Relaxed structures from a DFT study of SiHCl2 adsorbed on Si-terminated Mo3Si(110) precovered with 3.0 CO per nm²

They can include metastable forms and reference structures, such as a clean host or a free molecule. Learned potentials proposed many of the starting structures, and made any amorphous part.

A slab (C4Cl2HMo48O4Si25), relaxed in rev-vdW-DF2 with the first 32 atoms held:
84
Lattice="11.9807 0 0 -3.9936 11.2955 0 0 0 22.5" pbc="T T F"
Si 5.99 0 6
Si 9.984 1.412 6
Si 1.997 2.824 6
Si 5.99 4.236 6
Si -1.997 5.648 6
Si 1.997 7.06 6
Si 5.99 8.472 6
Si -1.997 9.884 6
Mo 0.499 0.706 6.865
Mo 3.494 0.706 6.865
Mo -0.499 3.53 6.865
Mo 8.486 3.53 6.865
Mo 4.493 6.354 6.865
Mo 7.488 6.354 6.865
Mo 0.499 9.178 6.865
Mo 3.494 9.178 6.865
Mo 7.987 0.706 7.729
Mo 5.99 2.118 7.729
Mo 3.994 3.53 7.729
Mo 1.997 4.942 7.729
Mo 0 6.354 7.729
Mo -1.997 7.766 7.729
Mo 7.987 9.178 7.729
Mo 5.99 10.589 7.729
Mo 1.498 2.118 8.594
Mo 10.483 2.118 8.594
Mo 6.489 4.942 8.594
Mo 9.485 4.942 8.594
Mo 2.496 7.766 8.594
Mo 5.491 7.766 8.594
Mo -1.498 10.589 8.594
Mo 1.498 10.589 8.594
Si 4.003 1.41 9.428
Si 7.989 2.827 9.431
Si 0 4.233 9.431
Si 3.993 5.656 9.435
Si 7.979 7.064 9.434
Si -0.002 8.477 9.434
Si 3.992 9.881 9.443
Si -3.99 11.293 9.431
Mo 9.464 0.601 10.31
Mo 6.546 0.782 10.322
Mo 5.413 3.478 10.314
Mo 2.587 3.589 10.304
Mo 1.44 6.277 10.321
Mo -1.472 6.464 10.297
Mo -2.573 9.104 10.323
Mo 6.542 9.249 10.323
Mo 2.01 0.723 11.131
Mo 0.013 2.123 11.147
Mo 9.985 3.521 11.128
Mo 7.984 4.96 11.147
Mo -0.002 10.577 11.146
Mo 5.993 6.368 11.168
Mo 3.987 7.764 11.161
Mo 1.985 9.158 11.169
Mo 7.57 2.235 12.036
Mo 0.43 4.844 12.054
Mo 3.576 5.092 12.248
Mo -0.486 7.863 12.245
Mo 7.602 10.736 12.242
Mo 4.415 1.986 12.262
Mo 8.435 7.646 12.255
Mo 4.398 10.462 12.273
Si -1.939 5.642 12.625
Si 6.022 0.044 12.674
Si 9.912 1.349 12.662
Si 2.051 2.915 12.665
Si 5.951 4.152 12.675
Si 1.905 7.01 12.716
Si 6.058 8.551 12.689
Si -2.013 9.885 12.651
H 8.585 7.753 14.102
C 4.462 1.999 14.291
C 3.499 5.131 14.277
C 4.359 10.534 14.3
C 7.545 10.799 14.267
Si -1.732 7.711 14.385
O 4.459 1.994 15.445
O 3.492 5.165 15.431
O 7.504 10.874 15.417
O 4.326 10.541 15.453
Cl -1.797 6.004 15.646
Cl -1.709 9.242 15.826

A slab (C4Cl2HMo48O4Si25), relaxed in rev-vdW-DF2 with the first 32 atoms held:
84
Lattice="11.9807 0 0 -3.9936 11.2955 0 0 0 22.5" pbc="T T F"
Si 5.99 0 6
Si 9.984 1.412 6
Si 1.997 2.824 6
Si 5.99 4.236 6
Si -1.997 5.648 6
Si 1.997 7.06 6
Si 5.99 8.472 6
Si -1.997 9.884 6
Mo 0.499 0.706 6.865
Mo 3.494 0.706 6.865
Mo -0.499 3.53 6.865
Mo 8.486 3.53 6.865
Mo 4.493 6.354 6.865
Mo 7.488 6.354 6.865
Mo 0.499 9.178 6.865
Mo 3.494 9.178 6.865
Mo 7.987 0.706 7.729
Mo 5.99 2.118 7.729
Mo 3.994 3.53 7.729
Mo 1.997 4.942 7.729
Mo 0 6.354 7.729
Mo -1.997 7.766 7.729
Mo 7.987 9.178 7.729
Mo 5.99 10.589 7.729
Mo 1.498 2.118 8.594
Mo 10.483 2.118 8.594
Mo 6.489 4.942 8.594
Mo 9.485 4.942 8.594
Mo 2.496 7.766 8.594
Mo 5.491 7.766 8.594
Mo -1.498 10.589 8.594
Mo 1.498 10.589 8.594
Si -0.002 0.006 9.43
Si 4.001 1.407 9.43
Si 7.981 2.83 9.431
Si 0.003 4.23 9.431
Si 3.998 5.649 9.443
Si 7.978 7.063 9.43
Si 0.008 8.473 9.427
Si 3.988 9.882 9.445
Mo 9.387 0.652 10.31
Mo 6.531 0.779 10.322
Mo 5.451 3.456 10.321
Mo 2.594 3.585 10.308
Mo 1.446 6.272 10.323
Mo -1.463 6.457 10.3
Mo -2.543 9.074 10.307
Mo 6.539 9.259 10.324
Mo 2 0.708 11.127
Mo 0 2.119 11.147
Mo 9.982 3.531 11.13
Mo 7.994 4.971 11.15
Mo -0.006 10.563 11.144
Mo 5.999 6.372 11.172
Mo 3.99 7.762 11.162
Mo 1.985 9.153 11.175
Mo 7.571 10.698 12.05
Mo 0.427 4.84 12.053
Mo 4.394 1.967 12.235
Mo 7.586 2.269 12.235
Mo -0.481 7.866 12.24
Mo 3.576 5.083 12.269
Mo 8.444 7.671 12.27
Mo 4.414 10.455 12.275
Si -1.939 5.652 12.636
Si -2.046 9.883 12.643
Si 6.04 0.055 12.666
Si 9.944 1.328 12.66
Si 2.041 2.911 12.657
Si 5.939 4.178 12.667
Si 1.911 7.005 12.719
Si 6.055 8.53 12.702
H 8.578 7.755 14.108
C 4.366 1.956 14.263
C 7.606 2.282 14.263
C 3.445 5.092 14.293
C 4.533 10.462 14.3
Si -1.739 7.763 14.39
O 4.338 1.939 15.417
O 7.629 2.3 15.417
O 3.406 5.106 15.448
O 4.571 10.455 15.453
Cl -1.764 6.126 15.728
Cl -1.815 9.378 15.754

A slab (C4Cl2HMo48O4Si25), relaxed in rev-vdW-DF2 with the first 32 atoms held:
84
Lattice="11.9807 0 0 -3.9936 11.2955 0 0 0 22.5" pbc="T T F"
Si 5.99 0 6
Si 9.984 1.412 6
Si 1.997 2.824 6
Si 5.99 4.236 6
Si -1.997 5.648 6
Si 1.997 7.06 6
Si 5.99 8.472 6
Si -1.997 9.884 6
Mo 0.499 0.706 6.865
Mo 3.494 0.706 6.865
Mo -0.499 3.53 6.865
Mo 8.486 3.53 6.865
Mo 4.493 6.354 6.865
Mo 7.488 6.354 6.865
Mo 0.499 9.178 6.865
Mo 3.494 9.178 6.865
Mo 7.987 0.706 7.729
Mo 5.99 2.118 7.729
Mo 3.994 3.53 7.729
Mo 1.997 4.942 7.729
Mo 0 6.354 7.729
Mo -1.997 7.766 7.729
Mo 7.987 9.178 7.729
Mo 5.99 10.589 7.729
Mo 1.498 2.118 8.594
Mo 10.483 2.118 8.594
Mo 6.489 4.942 8.594
Mo 9.485 4.942 8.594
Mo 2.496 7.766 8.594
Mo 5.491 7.766 8.594
Mo -1.498 10.589 8.594
Mo 1.498 10.589 8.594
Si 3.995 1.408 9.422
Si 7.983 2.82 9.439
Si 0.001 4.231 9.431
Si 3.996 5.649 9.444
Si 7.981 7.058 9.424
Si 0 8.475 9.436
Si 3.985 9.874 9.44
Si 7.982 11.291 9.437
Mo 9.426 0.625 10.317
Mo 6.507 0.804 10.315
Mo 5.448 3.463 10.32
Mo 2.593 3.584 10.306
Mo 1.444 6.275 10.319
Mo -1.47 6.462 10.3
Mo -2.568 9.101 10.32
Mo 6.575 9.234 10.317
Mo 1.993 0.71 11.131
Mo 0.005 2.116 11.148
Mo 9.98 3.523 11.131
Mo -0.01 10.57 11.144
Mo 7.99 4.956 11.151
Mo 6 6.365 11.167
Mo 3.991 7.758 11.156
Mo 1.98 9.16 11.169
Mo 4.414 10.467 12.046
Mo 0.431 4.844 12.059
Mo 4.388 1.969 12.223
Mo 8.437 7.642 12.245
Mo -0.482 7.867 12.239
Mo 7.583 2.238 12.272
Mo 3.579 5.084 12.261
Mo 7.572 10.72 12.279
Si -1.94 5.638 12.629
Si 6.056 0.055 12.669
Si 9.946 1.364 12.668
Si 2.039 2.912 12.659
Si 5.945 4.167 12.672
Si 1.908 7.002 12.714
Si 6.044 8.557 12.685
Si -2.03 9.883 12.655
H 8.573 7.738 14.093
C 4.346 1.918 14.251
C 7.587 2.143 14.298
C 3.462 5.077 14.287
C 7.4 10.688 14.299
Si -1.741 7.712 14.377
O 4.31 1.873 15.403
O 3.428 5.08 15.441
O 7.306 10.697 15.449
O 7.593 2.115 15.452
Cl -1.801 6.015 15.652
Cl -1.733 9.256 15.809

A slab (C4Cl2HMo48O4Si25), relaxed in rev-vdW-DF2 with the first 32 atoms held:
84
Lattice="11.9807 0 0 -3.9936 11.2955 0 0 0 22.5" pbc="T T F"
Si 5.99 0 6
Si 9.984 1.412 6
Si 1.997 2.824 6
Si 5.99 4.236 6
Si -1.997 5.648 6
Si 1.997 7.06 6
Si 5.99 8.472 6
Si -1.997 9.884 6
Mo 0.499 0.706 6.865
Mo 3.494 0.706 6.865
Mo -0.499 3.53 6.865
Mo 8.486 3.53 6.865
Mo 4.493 6.354 6.865
Mo 7.488 6.354 6.865
Mo 0.499 9.178 6.865
Mo 3.494 9.178 6.865
Mo 7.987 0.706 7.729
Mo 5.99 2.118 7.729
Mo 3.994 3.53 7.729
Mo 1.997 4.942 7.729
Mo 0 6.354 7.729
Mo -1.997 7.766 7.729
Mo 7.987 9.178 7.729
Mo 5.99 10.589 7.729
Mo 1.498 2.118 8.594
Mo 10.483 2.118 8.594
Mo 6.489 4.942 8.594
Mo 9.485 4.942 8.594
Mo 2.496 7.766 8.594
Mo 5.491 7.766 8.594
Mo -1.498 10.589 8.594
Mo 1.498 10.589 8.594
Si -0.001 0.006 9.431
Si 3.999 1.407 9.431
Si 7.981 2.833 9.433
Si 0.006 4.229 9.427
Si 3.998 5.647 9.443
Si 7.981 7.063 9.432
Si 0.004 8.471 9.425
Si 3.988 9.884 9.439
Mo 9.387 0.652 10.309
Mo 6.532 0.783 10.32
Mo 5.452 3.458 10.322
Mo 2.594 3.585 10.312
Mo 1.454 6.271 10.322
Mo -1.456 6.45 10.301
Mo -2.548 9.072 10.32
Mo 6.539 9.264 10.322
Mo 1.999 0.699 11.133
Mo 0.001 2.116 11.145
Mo 9.984 3.536 11.126
Mo -0.006 10.566 11.138
Mo 8.003 4.978 11.158
Mo 5.999 6.374 11.17
Mo 3.988 7.764 11.155
Mo 1.99 9.163 11.16
Mo 0.43 4.824 12.038
Mo 7.573 10.697 12.054
Mo 4.395 1.966 12.236
Mo 7.588 2.275 12.229
Mo 8.416 7.666 12.233
Mo -0.446 7.879 12.229
Mo 3.575 5.08 12.275
Mo 4.404 10.466 12.271
Si -1.905 5.681 12.646
Si 6.033 0.055 12.666
Si 9.946 1.33 12.658
Si 2.042 2.904 12.662
Si 5.94 4.183 12.666
Si 1.92 7.01 12.71
Si 6.032 8.542 12.684
Si -2.037 9.855 12.666
C 4.378 1.948 14.264
C 7.607 2.298 14.256
C 3.433 5.074 14.298
C 4.511 10.481 14.297
Si -1.023 7.759 14.664
Cl 8.704 7.614 14.844
O 4.356 1.927 15.418
O 7.631 2.325 15.41
O 3.384 5.079 15.452
O 4.546 10.475 15.451
H -0.701 6.636 15.6
Cl -0.65 9.468 15.836

A slab (C4Cl2HMo48O4Si25), relaxed in rev-vdW-DF2 with the first 32 atoms held:
84
Lattice="11.9807 0 0 -3.9936 11.2955 0 0 0 22.5" pbc="T T F"
Si 5.99 0 6
Si 9.984 1.412 6
Si 1.997 2.824 6
Si 5.99 4.236 6
Si -1.997 5.648 6
Si 1.997 7.06 6
Si 5.99 8.472 6
Si -1.997 9.884 6
Mo 0.499 0.706 6.865
Mo 3.494 0.706 6.865
Mo -0.499 3.53 6.865
Mo 8.486 3.53 6.865
Mo 4.493 6.354 6.865
Mo 7.488 6.354 6.865
Mo 0.499 9.178 6.865
Mo 3.494 9.178 6.865
Mo 7.987 0.706 7.729
Mo 5.99 2.118 7.729
Mo 3.994 3.53 7.729
Mo 1.997 4.942 7.729
Mo 0 6.354 7.729
Mo -1.997 7.766 7.729
Mo 7.987 9.178 7.729
Mo 5.99 10.589 7.729
Mo 1.498 2.118 8.594
Mo 10.483 2.118 8.594
Mo 6.489 4.942 8.594
Mo 9.485 4.942 8.594
Mo 2.496 7.766 8.594
Mo 5.491 7.766 8.594
Mo -1.498 10.589 8.594
Mo 1.498 10.589 8.594
Si 3.989 1.412 9.427
Si 8.001 2.82 9.426
Si -0.007 4.245 9.429
Si 3.994 5.658 9.434
Si 7.984 7.054 9.443
Si -0.003 8.478 9.433
Si 4.003 9.877 9.433
Si -3.992 11.294 9.441
Mo 9.444 0.602 10.336
Mo 6.582 0.772 10.29
Mo 5.457 3.426 10.313
Mo 2.528 3.641 10.313
Mo 1.404 6.308 10.314
Mo -1.458 6.433 10.32
Mo -2.55 9.105 10.316
Mo 6.549 9.244 10.323
Mo 0.01 2.134 11.135
Mo 9.979 3.525 11.147
Mo 2.014 9.2 11.145
Mo 0.005 10.606 11.133
Mo 2.002 0.728 11.152
Mo 7.973 4.913 11.158
Mo 5.982 6.325 11.153
Mo 3.996 7.768 11.165
Mo 4.429 2.056 12.088
Mo 3.57 5.026 12.075
Mo 7.588 2.187 12.24
Mo 8.391 7.621 12.249
Mo -0.396 7.925 12.227
Mo 4.388 10.451 12.215
Mo 0.402 4.816 12.264
Mo 7.582 10.737 12.266
Si 5.991 0.097 12.622
Si 9.972 1.386 12.663
Si 2.049 2.889 12.684
Si 5.953 4.141 12.712
Si -1.952 5.709 12.666
Si 1.959 6.978 12.663
Si 6.051 8.535 12.664
Si -2.044 9.83 12.655
C 0.518 4.817 14.287
C 8.401 7.624 14.274
C -0.356 7.942 14.255
C 7.531 10.74 14.288
Si 7.67 1.581 14.67
Cl 4.204 10.672 14.801
O 0.561 4.804 15.442
O 8.393 7.609 15.428
O -0.326 7.968 15.409
O 7.534 10.756 15.443
H 8.702 2.054 15.649
Cl 5.924 1.603 15.842

A slab (C4Mo48O4Si24), relaxed in rev-vdW-DF2 with the first 32 atoms held:
80
Lattice="11.9807 0 0 -3.9936 11.2955 0 0 0 22.5" pbc="T T F"
Si 5.99 0 6
Si 9.984 1.412 6
Si 1.997 2.824 6
Si 5.99 4.236 6
Si -1.997 5.648 6
Si 1.997 7.06 6
Si 5.99 8.472 6
Si -1.997 9.884 6
Mo 0.499 0.706 6.865
Mo 3.494 0.706 6.865
Mo -0.499 3.53 6.865
Mo 8.486 3.53 6.865
Mo 4.493 6.354 6.865
Mo 7.488 6.354 6.865
Mo 0.499 9.178 6.865
Mo 3.494 9.178 6.865
Mo 7.987 0.706 7.729
Mo 5.99 2.118 7.729
Mo 3.994 3.53 7.729
Mo 1.997 4.942 7.729
Mo 0 6.354 7.729
Mo -1.997 7.766 7.729
Mo 7.987 9.178 7.729
Mo 5.99 10.589 7.729
Mo 1.498 2.118 8.594
Mo 10.483 2.118 8.594
Mo 6.489 4.942 8.594
Mo 9.485 4.942 8.594
Mo 2.496 7.766 8.594
Mo 5.491 7.766 8.594
Mo -1.498 10.589 8.594
Mo 1.498 10.589 8.594
Si 0.002 0.004 9.43
Si 3.999 1.405 9.437
Si 7.991 2.829 9.439
Si 0.003 4.225 9.43
Si 3.997 5.651 9.43
Si 7.976 7.059 9.43
Si 0.005 8.478 9.435
Si 3.985 9.886 9.437
Mo 9.459 0.613 10.314
Mo 6.543 0.782 10.323
Mo 5.411 3.474 10.314
Mo 2.586 3.585 10.311
Mo 1.465 6.251 10.318
Mo -1.433 6.446 10.311
Mo -2.583 9.113 10.318
Mo 6.512 9.281 10.311
Mo 9.994 3.54 11.146
Mo 7.993 4.955 11.146
Mo 3.99 7.768 11.15
Mo 2 0.704 11.15
Mo 0.012 2.123 11.156
Mo 5.991 6.367 11.156
Mo 1.986 9.16 11.157
Mo -0.013 10.574 11.157
Mo 7.572 2.237 12.037
Mo 0.439 4.85 12.07
Mo 8.42 7.678 12.07
Mo -0.467 7.812 12.131
Mo 3.592 5.082 12.244
Mo 7.587 10.729 12.245
Mo 4.417 1.984 12.265
Mo 4.391 10.474 12.265
Si 6.017 0.039 12.672
Si 9.916 1.354 12.67
Si 2.052 2.91 12.671
Si 5.958 4.153 12.67
Si -1.951 5.713 12.683
Si 1.934 7.005 12.686
Si 6.053 8.553 12.671
Si -2.028 9.807 12.687
C 4.493 2.003 14.29
C 3.533 5.119 14.27
C 4.378 10.552 14.29
C 7.634 10.684 14.271
O 4.512 2.001 15.445
O 3.522 5.152 15.425
O 4.367 10.569 15.445
O 7.663 10.684 15.426
